Compound & Space group & Case & Theory & Lattice constant a [Å] & Lattice constant c [Å] & Density [g/cm³] & Mean distance to the nearest neighbour [Å] & Shortest distance from Si to its first shell of neighbours [Å] & Longest distance from Si to its first shell of neighbours [Å] \\
\hline
Ti$_3$Si$_5$C$_8$ & P3m1, no. 156 & -1% biaxial strain in the (11-20) plane & HSE06 & 3.142 & 20.61 & 3.554 & 1.895 & 1.849 & 1.919 \\